According to WC, the (010) face of Al3Ni7 [C2/m] (3.6 Å thick film) has a workfunction of 4.50 eV.

According to DFT (r2SCAN), neutral antisite antimony on the aluminum sublattice (next to 1 P and 3 Sb) in ordered AlP0.4Sb0.6 [Imm2] (periodic cell with 30 atoms) has a calculated energy of the lowest unoccupied state relative to the highest occupied state of 0.182 eV.

At the WC level, a rhodium-on-aluminum substitution in AlWO4 [C2/m] (1 of 6 replaced) (remark: doubtful: it includes the strain energy of another functional's geometry) shows an energy of substitution of 5.95 eV.

At the DFT (PBEsol) level, a mercury-on-indium substitution in InZnAgSe3 [Cm] (1 of 6 replaced) shows an energy of substitution of 1.15 eV.

According to hybrid DFT (HSE06), a titanium-on-silver substitution in L12 AgPt3 (1 of 8 replaced) has an energy of substitution of -4.32 eV.

At the DFT (r2SCAN) level, a (100) film of ZrCoBC (about 10 Å thick (on the ordered crystal's own axes), with Mn for the outermost Co) shows a calculated band gap of 0.00 eV.

At the DFT (PBEsol) level, the (0001) face of Zn2IrGe [P6_3/mmc] (8.2 Å thick film) shows a surface formation energy of 1.23 J/m^2.

At the r2SCAN+rVV10 level, an indium-on-palladium substitution in NiPdGe [P4/nmm] (25% In substitution) shows an average DOS within approximately ±0.4 eV of the Fermi level of 0.462 states/eV per atom.

At the DD-PBE0 level, B4PAsSb2 [I-42m] shows a calculated maximum bandgap in the neighbourhood of the Fermi energy of 1.155 eV and a calculated energy of the lowest unoccupied state relative to the highest occupied state of 1.155 eV.

At the hybrid DFT (HSE06) level, an arsenic-on-selenium substitution (site 2 of 5) in ZnCd5Se5Te [P1] (1 of 10 replaced) shows a calculated maximum bandgap in the neighbourhood of the Fermi energy of 1.156 eV and a calculated energy of the lowest unoccupied state relative to the highest occupied state of 0.000 eV.

At the HSE12s level, ordered RbMg0.5Cd0.5F3 [Fm-3m] shows a calculated direct band gap of 7.846 eV.

At the r2SCAN+rVV10 level, the (11-20) face of trigonal lithium hexafluorozirconate (10.0 Å thick film) (remark: doubtful: the cell isn't fully relaxed) shows an ionization energy of 8.99 eV.

At the r2SCAN+SOC level, a neutral vacancy on the selenium sublattice (3-fold site) in Pd5Se8 [I-4m2] (palladium-rich, 26 atoms/cell) (remark: doubtful: it includes the strain energy of another functional's geometry) shows an E_f of 0.38 eV.

At the DFT (r2SCAN) level, Li substituting for Pd in LaPt4Pd [P-6m2] (1 in 6) shows an average DOS within approximately ±0.4 eV of the Fermi level of 0.606 states/eV per atom.

According to DFT (r2SCAN), the (010) face of Mo3Nb2Ti [Amm2] (11.4 Å thick film) has an average DOS within approximately ±0.2 eV of the Fermi level of 1.043 states/eV per atom.

According to mTASK, the (110) surface of Ga2PSb [I-42d] (16.3 Å film) has a calculated band gap of 1.62 eV.

According to MACE-MPA-0 (machine-learned potential), a selenium-on-silicon substitution (6-fold site) in benitoite-type BaSi4O9 (1 of 8 replaced) has an energy of substitution of 7.28 eV.

According to optB88-vdW, RbSbS2 [P-1] (remark: doubtful: it includes the strain energy of another functional's geometry) has a ΔE_f of -0.88 eV atom⁻¹.

At the rev-vdW-DF2 level, VSnSe4 [P2/m] shows a mean atomic volume of 23.1 Å3/atom.

At the hybrid DFT (HSE06) level, CsTlSe2 [I4/mcm] shows a bulk modulus B_0 of 17 GPa.

At the hybrid DFT (HSE06) level, the (001) face of Sn2RhLa [Cmcm] (4.6 Å thick film) shows a workfunction of 3.99 eV.

According to DFT (LDA), an arsenic-on-sulfur substitution (2-fold site) in stibnite (antimony trisulfide) (1 of 24 replaced) has a calculated energy of the lowest unoccupied state relative to the highest occupied state of 0.116 eV.

According to hybrid DFT (HSE06), the (010) surface of YSbS3 [P21/m] (12.2 Å film) has a CBM depth below vacuum of 3.21 eV.

According to DFT (PBEsol), Ru9Sc18Mg25Ca2 [Cm] (closely spaced impurity pair) has an average DOS within approximately ±0.4 eV of the Fermi level of 0.487 states/eV per atom and a pair interaction energy E_int (negative values indicate attraction) of 0.339 eV.

At the hybrid DFT (HSE06) level, Fe2Ba3O5Br2 [I2_13] (remark: not the ground state) shows a calculated maximum bandgap in the neighbourhood of the Fermi energy of 3.368 eV, a calculated energy of the lowest unoccupied state relative to the highest occupied state of 3.368 eV and a maximum atom-resolved spin moment of 4.118 μB.

According to LAK, Ta2Se [P4/nmm] has an average DOS within approximately ±0.4 eV of the Fermi level of 0.543 states/eV per atom.

At the DFT (LDA) level, an arsenic-on-selenium substitution (site 3 of 3) in a sheet of ordered InSe0.75S0.25 (1 of 12 replaced) (remark: doubtful) shows an ionization energy of 5.83 eV.

At the HISS level, a neutral vacancy on the platinum sublattice in Al4Ni2PtRu [P4mm] (periodic cell with 32 atoms) shows an average DOS within approximately ±0.4 eV of the Fermi level of 0.258 states/eV per atom.

At the DFT (r2SCAN) level, an arsenic-on-nitrogen substitution (site 4 of 4) in W3Nb4C3N4 [P3m1] (25% As substitution) shows an average DOS within approximately ±0.4 eV of the Fermi level of 0.262 states/eV per atom.

According to hybrid DFT (HSE06), a neutral vacancy on the rhodium sublattice in RhPO5 [C2/c] (28-atom supercell, referenced to the pure elements) (remark: doubtful: it includes the strain energy of another functional's geometry) has an E_f of 7.94 eV.

At the MACE-MPA-0 (machine-learned potential) level, FeIr5 [Cm] shows a ΔE_f of 0.00 eV atom⁻¹.

According to DFT (r2SCAN), ordered Cd3SnS2Te0.5Se1.5 [Fmm2] has an average bond length from Te to its 6 closest atoms of 2.959 Å.